Within rVV10, C16H10CdN4S4 (space group #5) is found to have a mean distance from the Cd site to its 2 nearest neighbours of 2.488 Å.